Ge-substituted α-PbO2-type TiO2 (1 Ge_Ti per 8 f.u.), vanishing stress tensor
functional: DFT-PBEsol
remark: the same calculation in r2SCAN+rVV10 missed its lab check; these methods wrongly put other TiO2 phases below rutile; the α-PbO2-type cell's phonons weren't tested
relative phase energy E − E(rutile): -23.4 meV per formula unit